According to DFT (PBEsol), Ru2NiAl (space group Fm-3m) has a DOS within ~0.2 eV of E$_{F}$ of 1.134 states/eV per atom, a mean Fermi speed of 2.769 10⁵ m/s, a Hill shear modulus of 104.2 GPa, an isotropic Young's modulus in the Voigt–Reuss–Hill (VRH) scheme of 274.1 GPa, an elastic stiffness c11 of 307.4 GPa and an elastic stiffness c12 of 217.2 GPa.
At the v2-sregTM level, BaAgNiAl5 (space group C2/m) shows a DOS within ~0.4 eV of E$_{F}$ of 0.325 states/eV per atom.
At the DFT (r2SCAN) level, KMg$_{3}$CdP$_{3}$ (space group Pmm2) (remark: without LO-TO splitting) shows a maximum zone-center phonon frequency (no LO-TO splitting) of 364 1/cm.
According to MACE-MPA-0 (machine-learned potential), LaCoZn$_{3}$ (space group Pm$\bar{3}$m) (at 15 GPa) has a cell volume per atom of 17.3 A^3/atom.